Calculated properties

Calculations on F6 Lu1 Sc1 (Fm-3m) with r2SCAN yield a maximum eigenvalue of the hole effective-mass tensor of 10.98 mₑ, a DOS effective mass md* for holes of 28.86 mₑ, a separation ΔE between the top valence band and the next lower band at the hole band edge of 0.00 eV and a minimum splitting between the top two valence bands near the VBM of 0.00 eV.

With r2SCAN, we obtain for B4 Be2 V5 (Immm) an average volume per atom of 9.3 Å^3/atom.

Calculations on TlTa2O4F3 (I4/mcm) with r2SCAN+rVV10 yield a computed bandgap energy of 3.03 eV.

Calculations on Ca1 Ni1 O5 V2 (C2221) with r2SCAN+U yield a net spin moment of 0.00 μ_B/atom.

With HSE06, we obtain for Ge1 Hg1 Rb2 Te4 (I-42m) a computed bandgap energy of 1.07 eV.

Calculations on Bi4 Mg5 Sr1 (P-3m1) with r2SCAN+rVV10 yield a modulus of rigidity (G) of 20 GPa and a Young's modulus of elasticity of 51 GPa.

With r2SCAN, we obtain for Ni4 Ta3 W5 (P4/mmm) a modulus of rigidity (G) of 115 GPa and a Young's modulus of elasticity of 303 GPa.

With PBE, we obtain for Bi2 Br1 Dy1 O4 (P4/mmm) (remark: 4f moments left out) a net spin moment of 0.00 μ_B/atom.

With PBE+U, we obtain for Ni7O8 (C2/m) (remark: the magnetic order is undecided) a net spin moment of 0.53 μ_B/atom.

With r2SCAN, we obtain for Cs1 F6 Pd1 Tl1 (F-43m) a maximum local magnetic moment of 1.34 μB, a saturation magnetic polarisation Js of 0.00 T and an energetic preference for ferromagnetism over the lowest-lying alternative ordering of -79 meV per magnetic atom.

With r2SCAN+U, we obtain for Mn2 Mo1 O6 Ta1 (R3) an average volume per atom of 11.9 Å^3/atom.

With r2SCAN+rVV10, we obtain for Cl5 Cu1 K1 Tl3 (Amm2) a ΔHf of -1.29 eV per atom.